crystal	symmetry	case	method	result
D019 La3Al	-	neutral La vacancy (VLa), La-rich	r²SCAN	unrelaxed formation energy 1.49 eV
orthorhombic MnCoP	Pnma, orthorhombic	neutral Mn vacancy (VMn), Mn-rich	r²SCAN	unrelaxed formation energy 1.48 eV; change of net moment -2.9 μB
triclinic C12H11CdCl2N5O3	P-1, triclinic	neutral O vacancy (VO), site 2i at 0.09 0.29 0.13, O-rich	r2SCAN+rVV10	unrelaxed formation energy 1.76 eV; change of net moment 0.0 μB
cubic Ag	Fm-3m, cubic	neutral monovacancy (VAg), Ag-rich	r²SCAN	unrelaxed formation energy 0.91 eV; change of net moment 0.0 μB